At the r²SCAN+U, with HSE06's ε∞ level, YMoO3 [Pnma] shows a maximum zone-center phonon frequency with LO-TO splitting of 688 cm-1 and a birefringence Δn at zero frequency of 0.897.

According to r²SCAN+U, with HSE06's ε∞, Li4Mn3Fe(BO3)4 [P1] has a maximum zone-center phonon frequency with LO-TO splitting of 1378 cm-1.

At the r²SCAN, with HSE06's ε∞ level, sodium ozonide [Imm2] shows a maximum zone-center phonon frequency with LO-TO splitting of 1101 cm-1.

According to r²SCAN+U, with HSE06's ε∞, Fe2WO6 [P42/mnm] has a maximum zone-center phonon frequency with LO-TO splitting of 851 cm-1.

According to r²SCAN+U, with HSE06's ε∞, Cu2NiSiO5 [C2/m] has a maximum zone-center phonon frequency with LO-TO splitting of 1017 cm-1 and a maximum refractive index n over all polarization directions of 1.95.

According to r²SCAN+U, with PBEsol+U's ε∞, Co2Mn3O8 [Pmn21] has a maximum zone-center phonon frequency with LO-TO splitting of 721 cm-1.

At the r²SCAN, with HSE06's ε∞ level, ScCr(BO3)2 [R-3] shows a maximum zone-center phonon frequency with LO-TO splitting of 1394 cm-1 and a birefringence Δn at zero frequency of 0.126.

At the r²SCAN, with HSE06's ε∞ level, Bi2FeS4 [Pnma] shows a maximum zone-center phonon frequency with LO-TO splitting of 335 cm-1.

According to r²SCAN+U, with HSE06's ε∞, Gd2Mo2O7 [I41/a] has a maximum zone-center phonon frequency with LO-TO splitting of 725 cm-1 and a maximum refractive index n over all polarization directions of 2.45.

According to r²SCAN+U, with HSE06's ε∞, In2V2O7 [C2/m] has a maximum zone-center phonon frequency with LO-TO splitting of 840 cm-1 and a maximum refractive index n over all polarization directions of 3.30.

According to r²SCAN+U, with HSE06's ε∞, Rb2V3O8 [P4bm] has a maximum zone-center phonon frequency with LO-TO splitting of 1050 cm-1 and a birefringence Δn at zero frequency of 0.66.

According to r²SCAN+U, with HSE06's ε∞, SrCaMnTiO6 [Pma2] has a maximum zone-center phonon frequency with LO-TO splitting of 862 cm-1 and a maximum refractive index n over all polarization directions of 2.47.

According to r²SCAN+U, with HSE06's ε∞, SrMnSeO6 [P312] has a maximum zone-center phonon frequency with LO-TO splitting of 746 cm-1 and a birefringence Δn at zero frequency of 0.89.

According to r²SCAN+U+rVV10, with HSE06's ε∞, LuMoO4 [C2/c] has a maximum zone-center phonon frequency with LO-TO splitting of 851 cm-1.

At the r²SCAN, with HSE06's ε∞ level, NiSb2O4 [P42/mbc] shows a maximum zone-center phonon frequency with LO-TO splitting of 737 cm-1.

According to r²SCAN+U, with HSE06's ε∞, MgMnF5 [P-1] has a maximum zone-center phonon frequency with LO-TO splitting of 760 cm-1 and a birefringence Δn at zero frequency of 0.47.

According to r²SCAN+U, with HSE06's ε∞, BaMo2O3(PO4)(P2O7) [Cc] has a maximum zone-center phonon frequency with LO-TO splitting of 1227 cm-1 and a spectral width with ε′ < 0 between 770 and 1250 cm⁻¹ of 11.6 cm-1.

At the r²SCAN, with HSE06's ε∞ level, MnGa2O4 [Fd-3m] shows a maximum zone-center phonon frequency with LO-TO splitting of 700 cm-1.

At the r²SCAN+U, with HSE06's ε∞ level, CaLaCrTiO6 [P21] shows a maximum zone-center phonon frequency with LO-TO splitting of 783 cm-1 and an inverse effective dielectric constant (1/ε∞ − 1/ε_0) of 0.1829.

According to r²SCANh, Ba2Bi2O2Te3 [C2/m] has a maximum zone-center phonon frequency with LO-TO splitting of 544 cm-1.

At the r²SCAN+U, with HSE06's ε∞ level, manganese tungsten oxide [P2/c] shows a maximum zone-center phonon frequency with LO-TO splitting of 887 cm-1.

According to r²SCAN+U, with HSE06's ε∞, Sr2FeAl3O8 [P21] has a maximum zone-center phonon frequency with LO-TO splitting of 904 cm-1.

At the r²SCAN+U, with HSE06's ε∞ level, NaMnVO4 [Pnma] shows a maximum zone-center phonon frequency with LO-TO splitting of 929 cm-1 and a birefringence Δn at zero frequency of 0.743.

At the r²SCAN+U, with HSE06's ε∞ level, ZnMnTi2O6 [R3] shows a maximum zone-center phonon frequency with LO-TO splitting of 797 cm-1 and a maximum refractive index n over all polarization directions of 2.31.